Computed values

NiAs-type PtSn was studied in SCAN+rVV10, where its density of states within about 0.4 eV of the Fermi level equals 0.334 states/eV per atom.